Calculated properties

Formula & Space group & Case & Theory & Remark & Result \\
\hline
MnTiF₆ (manganese hexafluorotitanate) & No. 225 & uniaxial strain ε = -2% along [111] & GGA-PBEsol & without LO-TO splitting & top optical phonon 618 cm⁻¹ \\
Cs₄RbCuO₂S & No. 123 & - & mBEEF & - & energy of formation -1.16 eV per atom \\